Computed values

Q: What does DFT-LDA give for FeSe (F-43m) (remark: not the ground state)?
A: The net magnetic moment μ is 0.14 Bohr magnetons per atom.

Task: estimate the r2SCAN meta-GGA result for Mn1 Ni1 O5 Sr2 (Ima2, orthorhombic).
Answer: net magnetic moment μ 0.56 Bohr magnetons per atom

Task: estimate the r2SCAN meta-GGA result for Cr2 Fe2 O9 Sc2 (Pbam, orthorhombic).
Answer: net magnetic moment μ 0.00 Bohr magnetons per atom

Q: What does DFT (PBEsol) give for Mn2 Pd1 Pt1 (Pmmm, orthorhombic) (uniaxial strain ε = +1.2% along [100])?
A: The net magnetic moment μ is 0.00 Bohr magnetons per atom.